SevenNet-l3i5 (machine-learned potential) predicts that Ba2IrAuCd4 in Amm2, no. 38 has a bulk elastic modulus of 31 GPa.
GGA-PBEsol gives Fe2CoB2 in P4/mbm, no. 127 a bulk elastic modulus of 270 GPa.
r²SCAN predicts that Sc6Ni2Ru3 in Immm, no. 71 has a bulk elastic modulus of 119 GPa.
r²SCAN gives Mn2In3 in P4/m, no. 83 (same cell size and shape as Ti2In3) a bulk elastic modulus of 57 GPa.